Simulation summary

formula & space group & case & method & theoretical band gap E$_{g}$ [eV] & observed \\
\hline
PbGe$_{2}$C & P3m1 & -1% biaxial strain parallel to (0001) & LDA & 0.0 & - \\
zinc-blende GaP & - & under 4 GPa pressure & GW (G0W0@PBE) & 2.2 & GaP (zincblende, F-43m) at ambient pressure: band gap 2.25 eV (300 K) \\
Mo$_{4}$Se$_{3}$Te$_{5}$ & Pm & -3% biaxial strain parallel to (001), zero out-of-plane strain & GLLB-SC & 0.8 & - \\
silver chromium sulfide AgCrS$_{2}$ & C2/m & +2.4% biaxial strain parallel to (001) & PBEsol & 0.3 & - \\
intermetallic LiCoAl$_{2}$ & Fm-3m & - & PW91 & 0.0 & - \\
lutetium yttrium scandium oxide Lu$_{2}$YSc$_{3}$O$_{9}$ & P3m1 & +3% biaxial strain parallel to (0001), zero out-of-plane strain & HSE06 & 4.9 & - \\
Se$_{2}$TaTe$_{2}$Y & P$\bar{6}$m2 & - & HSE06 & 0.0 & - \\
magnesium oxide MgO & Pm-3n & - & PBE & 2.9 & MgO (Fm-3m): band gap 7.7 eV (approximate) \\